A Pt substitutional on Ru in YRu2Ga2B in P4/mmm (site fraction 1/8) was studied in r2SCAN, where its density of states within about 0.4 eV of the Fermi energy equals 0.327 states/eV per atom. alpha-GeS was studied in HSE06, where its computed widest DOS gap near the Fermi level EF equals 1.679 eV and its computed E_gap (HOMO-LUMO) equals 1.679 eV. When it is measured, the band gap is 1.77 eV (298 K). A neutral Rb monovacancy (10-fold site) in RbSO2H in C2/m (relative to the pure elements, supercell of 40 atoms) was studied in BEEF-vdW (remark: doubtful: it includes the strain energy of another functional's geometry), where its E_f equals 4.43 eV. Within HISS, a (101) slab of ZrTaC2 in P4/nmm (t_film = 9.1 Å) (remark: doubtful) is found to have a work function of 4.02 eV. La2YPt4Ga3 in C222 was studied in PBEsol, where its density of states within about 0.4 eV of the Fermi energy equals 0.643 states/eV per atom. Within HSE06, a neutral N monovacancy (next to 6 Nb) in Nb5WC2N4 in Imm2 (24-atom supercell) is found to have a density of states within about 0.4 eV of the Fermi energy of 0.226 states/eV per atom. Nb5TaGe4 in P4/m was studied in SevenNet-l3i5 (machine-learned potential), where its formation energy from the elements equals -0.46 eV/atom. Within r2SCAN, a Pb substitutional on Al (12-fold site) in CaRhAl5 in P4/mmm (site fraction 1/20) is found to have a lattice parameter a of 4.315 Å, a unit cell dimension c of 6.932 Å, an average distance from the dopant site to its 12 nearest neighbors of 3.122 Å and a relative change in volume per atom of 1.833 %. Within DD-RSH-CAM, an Ag substitutional on Te (6-fold site) in Te4O9 in R-3 (site fraction 1/8) (remark: doubtful: a hybrid seldom loses a moment, so this one has probably kept a false state from its start) is found to have a computed widest DOS gap near the Fermi level EF of 1.953 eV, a computed E_gap (HOMO-LUMO) of 0.000 eV, a net magnetic moment of the simulation cell (spin only) of 0.000 μ_B and a maximum local spin moment of 0.000 μ_B. Neutral Zn on the Mg site (site 2 of 2) in Mg6ZnAl in P3m1 (72-atom supercell) was studied in HISS, where its density of states within about 0.4 eV of the Fermi energy equals 0.327 states/eV per atom. A (100) slab of La4Pd2Ag5 in P2/m (t_film = 22.1 Å) was studied in PET-MAD-S 1.6 (machine-learned potential), where its surface energy equals 0.92 J/m2. Within PBEsol, a Sc substitutional on Sr (14-fold site) in Ba2Sr3InGa5 in P-6m2 (site fraction 1/12) is found to have an energy of substitution of 0.52 eV. Within r2SCAN+SOC, a neutral Al monovacancy in YCu3Al2 in P6/mmm (54-atom supercell) is found to have a density of states within about 0.4 eV of the Fermi energy of 0.431 states/eV per atom. A Sb substitutional on Se (site 5 of 6) in Rb2ZnP2Se6 in P-1 (site fraction 1/24) was studied in r2SCAN, where its energy of substitution equals 1.81 eV. CaAu3Zn3 in P63/m was studied in PET-OMat-S (machine-learned potential), where its formation energy from the elements equals -0.38 eV/atom. Within rev-vdW-DF2, TaPt9Cu2 in P4/mmm is found to have a density of states within about 0.4 eV of the Fermi energy of 0.878 states/eV per atom.